DFT results

| formula | space group | functional | result |
|---|---|---|---|
| monoclinic K3NpCl7 | Cm, #8 | r²SCAN+rVV10 | distance to the next valence band of its spin 0.00 eV; distance to the valence top of the other spin 0.31 eV |
| cubic MnNiZnGa | F-43m, #216 | r2SCAN | reflectance (450 nm) 47 %; reflectance (550 nm) 34 %; reflectance (633 nm) 41 %; reflectance (650 nm) 45 % |
| BaTiIrO6 | P312 | r2SCAN | mean Bader basin volume (Ba) 25.8 Å³; mean Bader basin volume (Ti) 6.9 Å³; mean Bader basin volume (Ir) 10.7 Å³; mean Bader basin volume (O) 15.1 Å³ |
| Pd7Al2Sn | I4/mmm | r2SCAN | unscreened plasma energy of free electrons 4.48 eV; least unscreened plasma energy over polarisations 4.23 eV; plasmonic quality −ε1/ε2 at 633 nm 0.38; sunlight absorbed by an opaque piece 35 %; daylight through a 10 nm film 26 %; width of hyperbolic range 0.00 eV |